Computed values

Within r2SCAN+D3(BJ), LaCaSi2 (space group Cmcm, orthorhombic) is found to have a DOS within ~0.2 eV of EF of 0.485 states/eV per atom. Within optB88-vdW, Ba2ZrNbO6 (space group Fm-3m) is found to have a DOS within ~0.2 eV of EF of 0.224 states/eV per atom. TaHfRu6 (space group P4/mmm) was studied in BEEF-vdW, where its DOS within ~0.2 eV of EF equals 1.259 states/eV per atom. Within HSE, La2Ni2SiP (space group P-6m2) is found to have a DOS within ~0.2 eV of EF of 0.352 states/eV per atom. NbTi3Sb2P2 (space group P3m1) (-1.5% uniaxial strain along [0001]) was studied in r²SCAN, where its DOS within ~0.2 eV of EF equals 0.396 states/eV per atom, its strain energy equals 1.723 meV per atom and its longitudinal stress in uniaxial tension (+) or compression (−) equals -2.054 GPa. Mo2Ti2CN (space group Imm2, orthorhombic) was studied in r2SCAN+SOC, where its DOS within ~0.2 eV of EF equals 0.699 states/eV per atom. GaZnAu2La (space group I-4m2, tetragonal) was studied in optB86b-vdW, where its DOS within ~0.2 eV of EF equals 0.646 states/eV per atom. Within r²SCAN, NiCo2Ti (space group P4/mmm, tetragonal) (remark: doubtful) is found to have a DOS within ~0.2 eV of EF of 0.512 states/eV per atom, an avg. Fermi velocity vF of 3.134 10⁵ m/s, a spin polarisation near the Fermi level of -87.22 % and a maximum site-projected spin moment of 1.340 μB. PdPtRhY (space group Pmmm, orthorhombic) (cell parameters taken from ScRhPtPd) was studied in HSE, where its DOS within ~0.2 eV of EF equals 0.753 states/eV per atom and its avg. Fermi velocity vF equals 4.523 10⁵ m/s. Within r2SCAN+rVV10, Al3Cu (space group Pm-3m, cubic) (cell parameters taken from TiAl3) is found to have a DOS within ~0.2 eV of EF of 0.346 states/eV per atom, an avg. Fermi velocity vF of 12.64 10⁵ m/s, a direction-averaged Drude plasma frequency of 10.59 eV and a direction-averaged resistivity scaling figure of merit (ρ0λ) of 6.230 10⁻¹⁶ Ω m². Within DFT-LDA, TiHfTe4 (space group P2/m, monoclinic) (at 1.5 GPa) is found to have a DOS within ~0.2 eV of EF of 0.402 states/eV per atom. W2Cr3Si (space group Amm2) was studied in r²SCAN, where its DOS within ~0.2 eV of EF equals 0.613 states/eV per atom.